Computed values

Within rev-vdW-DF2, Co_Mo + H adatom pair in a suspended 2H-MoS$_{2}$ monolayer is found to have a most stable charge with Fermi level in mid gap of 0.00 e.